Computed values

G0W0 from r2SCAN + r2SCAN relaxation energies gives Ru incorporated on the Ti sublattice in rutile TiO$_{2}$ (remark: less sure for a partly filled d or f shell; the host's gap is unsure; a doubtful quasiparticle; not converged with the cell's size; not checked against measurements) a trap level E$_{t}$ − E$_{v}$ (+4/+3) of 0.15 eV. r2SCAN+rVV10 with HSE06 band edges gives interstitial W in rhombohedral MoS$_{2}$ (remark: a lower state may be missing; spin-orbit coupling matters here, and is left out; less sure for a partly filled d or f shell) a trap level E$_{t}$ − E$_{v}$ (+2/+1) of 0.57 eV, a trap depth E$_{c}$ − E$_{t}$ (+2/+1) of 0.85 eV, a trap level E$_{t}$ − E$_{v}$ (+1/0) of 0.99 eV and a trap depth E$_{c}$ − E$_{t}$ (+1/0) of 0.44 eV. hybrid DFT (HSE06) gives interstitial Ir in wurtzite GaN (P63mc) (in its lowest form at each charge) (remark: not checked against measurements) a trap level E$_{t}$ − E$_{v}$ (+3/+1) of 1.18 eV, a d(E$_{T}$ − E$_{V}$)/dp, +3/+1 level of 18 meV/GPa and a shift per unit pressure of the (+3/+1) trap depth measured from the conduction band edge, E$_{C}$ − E$_{T}$ of 20 meV/GPa. DD-r2SCAN predicts that interstitial Zr in monoclinic ZrO$_{2}$ (lowest-energy configuration for each charge state) (remark: a doubtful state; not checked against measurements) has a trap level E$_{t}$ − E$_{v}$ (+4/+3) of 3.27 eV, a d(E$_{T}$ − E$_{V}$)/dp, +4/+3 level of -8 meV/GPa and a shift per unit pressure of the (+4/+3) trap depth measured from the conduction band edge, E$_{C}$ − E$_{T}$ of 10 meV/GPa. hybrid DFT (HSE06) gives Co_W–V_S complex in free-standing monolayer 2H-WS$_{2}$ (remark: such values missed their lab check) a trap level E$_{t}$ − E$_{v}$ (+1/0) of 0.36 eV, a trap depth E$_{c}$ − E$_{t}$ (+1/0) of 2.00 eV, a vacuum-aligned ε(+1/0) of -5.75 eV, a trap level E$_{t}$ − E$_{v}$ (0/-1) of 1.42 eV, a trap depth E$_{c}$ − E$_{t}$ (0/-1) of 0.95 eV and a vacuum-aligned ε(0/-1) of -4.70 eV. G0W0 from r2SCAN + r2SCAN relaxation energies gives C on Si's site in alpha-Si3N4 (P31c) (on the 6c site with 4 N neighbours at a mean 1.74 Å) (remark: the host's gap may be too narrow; not converged with the cell's size; not checked against measurements) a trap level E$_{t}$ − E$_{v}$ (0/-1) of 4.96 eV and a trap level E$_{t}$ − E$_{v}$ (-1/-2) of 5.17 eV. hybrid DFT (HSE06) predicts that C on O's site next to Ti on Hf's site in HfO2 (Pca21) (in its lowest form at each charge) (remark: the pair may not be bound; its two charges lie on unlike sites or axes; not checked against measurements) has a trap level E$_{t}$ − E$_{v}$ (-2/-3) of 4.96 eV, a d(E$_{T}$ − E$_{V}$)/dp, -2/-3 level of 40 meV/GPa and a shift per unit pressure of the (-2/-3) trap depth measured from the conduction band edge, E$_{C}$ − E$_{T}$ of -32 meV/GPa. hybrid DFT (HSE06) predicts that a complex of Y incorporated on the Al sublattice and an Al vacancy in AlN (lowest-energy configuration for each charge state) (remark: its two charges lie on unlike sites or axes; not checked against measurements) has a trap level E$_{t}$ − E$_{v}$ (-1/-2) of 2.30 eV, a d(E$_{T}$ − E$_{V}$)/dp, -1/-2 level of -6 meV/GPa and a shift per unit pressure of the (-1/-2) trap depth measured from the conduction band edge, E$_{C}$ − E$_{T}$ of 49 meV/GPa. G0W0 from r2SCAN + r2SCAN relaxation energies predicts that Ta incorporated on the Ga sublattice in GaP (remark: spin-orbit coupling matters here, and is left out; less sure for a partly filled d or f shell; not converged with the cell's size; not checked against measurements) has a trap level E$_{t}$ − E$_{v}$ (+2/+1) of 0.48 eV. G0W0 from r2SCAN + r2SCAN+rVV10 relaxation energies gives interstitial Al in 2H-MoSe2 (P63/mmc) (remark: a lower state may be missing; not converged with the cell's size; not checked against measurements) a trap level E$_{t}$ − E$_{v}$ (+2/+1) of 0.18 eV. hybrid DFT (HSE06) gives interstitial F in InGaZnO4 (P2/m) (with its cations ordered, net spin 1 μB at charge 0 and 0 μB at charge -1) a trap level E$_{t}$ − E$_{v}$ (0/-1) of 0.93 eV and a trap depth E$_{c}$ − E$_{t}$ (0/-1) of 2.09 eV. DD-RSH-CAM gives H incorporated on the C sublattice in 3C-SiC a trap level E$_{t}$ − E$_{v}$ (+3/+1) of 1.03 eV, a trap depth E$_{c}$ − E$_{t}$ (+3/+1) of 1.41 eV, a trap level E$_{t}$ − E$_{v}$ (+1/0) of 2.19 eV and a trap depth E$_{c}$ − E$_{t}$ (+1/0) of 0.25 eV. DD-RSH-CAM gives Ag on Ga's site in CuAu-ordered GaAlAs2 (P-4m2) (an ordered alloy) (remark: less sure for a partly filled d or f shell) a trap level E$_{t}$ − E$_{v}$ (0/-1) of 0.52 eV, a trap depth E$_{c}$ − E$_{t}$ (0/-1) of 1.52 eV, a trap level E$_{t}$ − E$_{v}$ (-1/-2) of 0.87 eV and a trap depth E$_{c}$ − E$_{t}$ (-1/-2) of 1.17 eV. G0W0 from r2SCAN + r2SCAN relaxation energies gives S incorporated on the F sublattice in cubic CaF$_{2}$ (remark: an unsure finite-size correction; a charge may not be stable; the host's gap may be too narrow; not converged with the cell's size; not checked against measurements) a trap level E$_{t}$ − E$_{v}$ (+3/+2) of 3.77 eV. hybrid DFT (HSE06) gives Bi on Si's site next to a vacancy of Si in diamond cubic Si (Fd-3m) (net spin 1 μB at charge 0 and 2 μB at charge -1) (remark: the spin is unsure; may be a broken-symmetry spin state) a trap level E$_{t}$ − E$_{v}$ (0/-1) of 0.75 eV and a trap depth E$_{c}$ − E$_{t}$ (0/-1) of 0.39 eV. r2SCAN+rVV10 predicts that free-standing monolayer phosphorene with an Pt adatom (remark: the carrier is lower when delocalised; such values missed their lab check) has a trap level E$_{t}$ − E$_{v}$ (0/-1) of 1.54 eV, a trap depth E$_{c}$ − E$_{t}$ (0/-1) of -0.51 eV and a vacuum-aligned ε(0/-1) of -3.66 eV.